The band of the O-H stretch of hydrogen-bonded OH bonded to Hf and Si (one mode per cell) at the reacting site after the step O-H* + HfI4 → O-HfI3* + HI on hydroxylated (101) face of α-cristobalite SiO2 with 4.9 OH nm⁻² present as single silanols (cell covering 1.6 square nanometres) was studied in HSE06-D3(BJ) (remark: the product may have lower forms), where its mean length of the stretching bonds equals 0.974 Å.